{"formula": "half-Heusler HfCoBi", "case": "Ru-for-Co substitution (RuCo), 1 in 8", "xc": "r²SCAN", "length of lattice vector a [angstrom]": 6.180, "⟨dNN⟩ (dopant site, 8-fold coordination) [angstrom]": 2.722, "lattice volume change on a per-atom basis [%]": 1.822}
{"formula": "C40 vanadium disilicide(0001) surface", "sg": "P6_422", "case": "8.4 Å film", "xc": "GGA-PBEsol", "net spin moment [μ_B/atom]": 0.2}